First-principles data

At the PBEsol level, neutral cobalt on the aluminum site (Co_Al) in Fe₂CoAl₄ (I4/mmm) (28-atom cell) shows a spin polarisation near the Fermi level of -20.05 %, a net spin moment of the cell of 3.606 μB and a largest spin moment on one atom of 1.740 μB.
According to PBEsol, the LaHfAs₂(112̄0) surface (R3̄m) (10.0 Å film) has a density of states within about 0.2 eV of the Fermi level of 0.363 states/eV per atom.
According to HSE06, Mg₂AgF₅ (Cmcm) has a computed band gap of 4.33 eV.
At the PBEsol level, Pb₂GeTe₃ (C2/m) shows a volume of 30.8 Å³/atom.
At the BEEF-vdW level, the (100) surface of Cu8In (I4/mmm) (3.9 Å film) (remark: doubtful) shows a work function of 4.41 eV.
According to r2SCAN, Ca₅Pd₂Ge (Fmmm) has a lattice constant a of 10.91 Å, a lattice constant b of 10.91 Å and a lattice constant c of 14.27 Å.
According to RS-DDH, Li₂MnTeO₆ (C2) has a computed widest gap near the Fermi level of 4.190 eV, a computed gap between filled and empty levels of 4.190 eV and a largest spin moment on one atom of 2.919 μB.
According to r2SCAN, the RuNi(112̄0) surface (P3m1) (5.2 Å film) (remark: doubtful: it includes the strain energy of another functional's geometry) has a surface energy of 2.81 J/m2.
According to PBEsol, Cd substituting for Ga (2-fold site) in ScNiGa4 (P21/m) (1 in 16) has a density of states within about 0.4 eV of the Fermi level of 0.321 states/eV per atom.
At the PBEsol level, the Ta₂NbWC₃(112̄0) surface (R3m) (6.2 Å film) shows a surface energy of 3.51 J/m2.
According to HSE06, the (100) surface of Cs2CdAsH (P21/m) (7.2 Å film) has an electron affinity of 0.76 eV.
According to rMS-RPBEl, V2MnMo (P4/mmm) has a density of states within about 0.4 eV of the Fermi level of 0.591 states/eV per atom.
At the r2SCAN+SOC level, PtCuZn₃ (C2/c) shows a density of states within about 0.2 eV of the Fermi level of 0.292 states/eV per atom.
At the OFR2 level, a neutral Al-on-Au antisite (5-fold site) in SrAu2Al2 (P4/nmm) (40-atom cell, from the pure elements) (remark: doubtful: it includes the strain energy of another functional's geometry) shows a formation energy of 1.04 eV.
According to mTASK, a (110) film of Na2LiCoH6 (about 7 Å thick, with Cl for the outermost H) (remark: doubtful: the cell's symmetry or starting geometry may have kept it from a lower structure) has a work function of 3.24 eV.
According to PBEsol, CoPt₂Ni₂ (R3m) has a density of states within about 0.2 eV of the Fermi level of 1.335 states/eV per atom, a spin polarisation near the Fermi level of -64.33 %, a shear modulus (Hill average) of 103.8 GPa, a Young's modulus (Hill average) of 273.1 GPa, an elastic constant C11 of 444.8 GPa and an elastic constant C12 of 178.5 GPa.